DFT results

Calculations on Mo_V in ilmenite-type CuVO3 (space group R-3) with r2SCAN with HSE06 band edges yield an unpaired electron count at charge +1 of 0.00, an unpaired electron count at charge 0 of 1 and an unpaired electron count at charge -1 of 0.00. With DFT-r2SCAN, we obtain for the (010) face of Ho3GaS6 (space group Cmc2_1) (outermost layer 2 S, subsurface S, from the bulk band edges) (remark: 4f levels left out) a CBM depth below vacuum of 4.7 eV. With DFT-r2SCAN, we obtain for the (001) face of Ruddlesden–Popper Sr3Ru2O7 (space group Ccce) (outermost layer 2 O, subsurface Sr3Ru2O3) a Ru magnetic moment (topmost sites, within atomic spheres) of 1.10 Bohr magnetons. With r2SCAN with HSE06 band edges, we obtain for Co_Zn in wurtzite-kesterite Cu2ZnSiS4 (Δμ at the growth limit of lowest defect ΔH_f) (remark: Its formation energy is below zero at every Fermi level, so either the crystal takes up this defect in bulk, or a competing phase that would limit it isn't listed) a defect formation energy at the valence band maximum (q = +1) of 0.48 eV, a defect formation energy at the valence band maximum (q = 0) of -0.13 eV, a defect formation energy at the valence band maximum (q = -1) of 1.82 eV, a defect formation energy at the valence band maximum (q = -2) of 5.10 eV and a defect formation energy at the valence band maximum (q = -3) of 8.61 eV. Calculations on Se_As in Cu6Hg3As4S12 (space group R3) (at (0.17, 0.12, 0.99) on the 9b Wyckoff position) with r2SCAN with HSE06 band edges (remark: further charges may be stable) yield a (1+/0) CTL above the VBM of 0.48 eV, a donor ionization energy (1+/0) of 0.77 eV, an acceptor ionization energy (0/1-) of 0.69 eV, a (0/1-) CTL below the CBM of 0.56 eV, a (1-/3-) CTL above the VBM of 1.09 eV and a (1-/3-) CTL below the CBM of 0.16 eV. With DFT-r2SCAN, we obtain for WCoP2 (space group P63/mmc) a cell volume per atom of 13 Å^3/atom. Calculations on P_Ge in ordered Ge0.25Si0.75 (space group P-4m2) (Δμ at the growth limit of lowest defect ΔH_f) with r2SCAN with HSE06 band edges (remark: further charges may be stable) yield a defect formation energy at the valence band maximum (q = +1) of -0.21 eV and a defect formation energy at the valence band maximum (q = 0) of 0.69 eV. With DFT-r2SCAN, we obtain for the (1-10) face of BaBi6O4(PO4)4 (space group P-1) (outermost layer Bi, subsurface O) a surface relaxation Δz of the outer Bi atoms (relative to the slab center, outward positive) of -0.32 Å. Calculations on the O_i-As_Si complex in alpha-quartz SiO2 with DFT-r2SCAN (remark: the host may rearrange around As_Si–O_i(-3); As_Si–O_i(-3) may not be converged) yield a metastable (2-/3-) CTL above the VBM of 5.42 eV. Calculations on Mg4Ir7As6 (space group Im-3m) with DFT-r2SCAN yield a ΔE_f of -0.5 eV atom⁻¹. Calculations on Ba6PtAs2 (space group C2/m) with r2SCAN+rVV10 yield a layer thickness between outermost atomic planes of 3.59 Å, a bulk interlayer spacing of 7.86 Å and a shortest distance between atoms in adjacent layers of 5.14 Å. With DFT-r2SCAN, we obtain for Bi2S6O21 (space group P-1) a ΔE_f of -1.4 eV atom⁻¹.